{"formula": "monoclinic Ti4S6TeSe", "sg": "Cm, monoclinic", "xc": "optB88-vdW", "remark": "doubtful: it includes the strain energy of another functional's geometry", "mixing energy relative to Ti2S3Se and Ti2S3Te in the Pm structure [meV atom⁻¹]": 2.797}